Calculated properties

Calculations on As substituting for Si at the Σ9 (221)[1-10] symmetric tilt grain boundary in diamond-cubic Si (q = 0, 1 solute atom per 1.33 nm²) with DFT-HSE06 (remark: not checked against measurements; a carrier is delocalized, so it depends on the cell's size) yield a segregation energy from a substitutional site in bulk Si (negative if bound) (most stable site) of -0.21 eV.